Calculated properties

compound	case	method	remark	BDE(0 K) [eV]
MoBr4 → MoBr3 + Br (gas phase)	-	PBE0-D3(BJ)//ωB97X-D3(BJ)	not checked against measurements	2.89
gas-phase dissociation MoCl4(OtBu) → MoCl4 + OtBu	-	ωB97M-V//ωB97X-D3(BJ)	not checked against measurements	2.41
the gas-phase dissociation n-C5H12 → nBu + CH3	parent molecule: pentane	PBE0-D3(BJ)//ωB97X-D3(BJ)	not checked against measurements	3.67
the gas-phase dissociation GaH(NEtMe) → Ga(NEtMe) + H	-	r²SCAN-D4//ωB97X-D3(BJ)	not checked against measurements	1.45
RhOCl2 → RhOCl + Cl (gas phase)	-	ωB97M-V//ωB97X-D3(BJ)	not checked against measurements	2.65
the gas-phase dissociation WCp(CO) → W(CO) + Cp	-	B2GP-PLYP-D3(BJ)//ωB97X-D3(BJ)	not checked against measurements; a ground state's spin is unsure	4.80
gas-phase dissociation GeH3(NHtBu) → GeH2(NHtBu) + H	-	r²SCAN-D4//ωB97X-D3(BJ)	not checked against measurements	3.22
gas-phase dissociation Ru(C4H6) → Ru + 1,3-C4H6	ligand: butadiene	B2GP-PLYP-D3(BJ)//ωB97X-D3(BJ)	not checked against measurements; an atom's spin-orbit lowering may be too small	2.55
loss of NCO from Sc(NCO)3 to give Sc(NCO)2 in the gas phase	-	ωB97M-V//ωB97X-D3(BJ)	not checked against measurements	5.18
the gas-phase dissociation FeCpEt(CO) → FeCp(CO) + C2H5	-	ωB97M-V//ωB97X-D3(BJ)	not checked against measurements; the double hybrid and the other functionals disagree; a ground state's spin is unsure	1.69
the gas-phase dissociation TaMe2 → TaMe + CH3	-	B2GP-PLYP-D3(BJ)//ωB97X-D3(BJ)	not checked against measurements; spin-contaminated	3.02
gas-phase dissociation Hdmae → NMe2 + CH2CH2OH	parent molecule: 2-dimethylaminoethanol	CCSD(T)//ωB97X-D3(BJ)	not checked against measurements	3.45
gas-phase dissociation Rh(acac)(CO) → Rh(acac) + CO	acac: acetylacetonato	r²SCAN-D4//ωB97X-D3(BJ)	not checked against measurements; a ground state's spin is unsure	2.70
gas-phase dissociation nBuSH → CH2CH2SH + C2H5	parent molecule: 1-butanethiol	PBE0-D3(BJ)//ωB97X-D3(BJ)	not checked against measurements	3.55
gas-phase dissociation Hf(SiMe3)Cl3 → HfCl3 + SiMe3	-	ωB97M-V//ωB97X-D3(BJ)	not checked against measurements	2.75
gas-phase dissociation SbH2(OMe) → SbH2 + OCH3	-	B2GP-PLYP-D3(BJ)//ωB97X-D3(BJ)	not checked against measurements	2.74